{"formula": "NO adsorbed on Ru(0001) precovered with 1.9 (Cp) per nm²", "case": "1.59 nm² cell", "xc": "rev-vdW-DF2", "remark": "this method missed its lab check on clean surfaces; the clean surface's cell may differ in width", "ΔΔE_ads vs. clean surface (positive = weaker binding) [eV]": -0.14}
{"formula": "adsorbed SiH3Cl on Si-terminated Mo3Si(110) carrying 17.7 pre-adsorbed Mo per nm²", "case": "A = 1.35 nm²", "xc": "rev-vdW-DF2", "remark": "this method missed its lab check on clean surfaces; an adsorbed state may be short-lived; it may split as it lands; it binds differently on the clean surface", "ΔΔE_ads vs. clean surface (positive = weaker binding) [eV]": 0.73}